Simulation summary

NaSrHg2 (Fm-3m) by PBEsol => density 7.74 g/cm³, states at Fermi level 0.84 per eV per atom
SrIn6Bi (P4/mmm) by r2SCAN => density 7.24 g/cm³, cohesive energy 2.53 eV/atom, states at Fermi level 0.48 per eV per atom
TiSi (Cmcm) by r2SCAN => density 4.28 g/cm³, energy above competing phases -40 meV/atom, cohesive energy 5.47 eV/atom, states at Fermi level 0.31 per eV per atom [experiment: TiSi (FeB type, Pnma): density 4.34 g/cm³]
Ca2Au2SiAs (P-6m2) by r2SCAN+rVV10 => density 7.28 g/cm³, energy above competing phases 34 meV/atom, cohesive energy 4.15 eV/atom, states at Fermi level 0.33 per eV per atom